DFT results

Crystal & Space group & Case & Theory & Remark & Result \\
\hline
Ge3Hf3N8 & Pm & - & PBEsol & doubtful & harmonic average of the effective mass of holes over crystal directions 2.380 m_0 \\
Bi2TlRbO4 & C2 & under uniaxial strain of -2% in the [100] direction & PBE+D3(BJ) & - & harmonic average of the effective mass of holes over crystal directions 2.137 m_0 \\
InSc2N3 & P-3m1 & (10-10) biaxial strain, ε = -1% & PBEsol & - & harmonic average of the effective mass of holes over crystal directions 0.412 m_0; E(ε) − E(0) 3.203 meV/atom; mean in-plane normal stress in the tension-positive convention -4.545 GPa \\
ordered InGa0.5Al0.5S3 & P-6m2 & - & LDA & - & harmonic average of the effective mass of holes over crystal directions 0.776 m_0 \\
AlYN2 & P3m1 & - & RPBE & - & harmonic average of the effective mass of holes over crystal directions 2.149 m_0 \\
Ge5Si & Imm2 & (001) biaxial strain, ε = -0.75% & PBEsol & doubtful: the gap is so narrow that the bands may be inverted & harmonic average of the effective mass of holes over crystal directions 0.067 m_0 \\
SiO2 & Fd-3m & +2.4% uniaxial strain along [001] & PBE+D3(BJ) & doubtful & harmonic average of the effective mass of holes over crystal directions 1.411 m_0 \\
magnesium sulfide & P63mc & - & PBE & - & harmonic average of the effective mass of holes over crystal directions 0.767 m_0 \\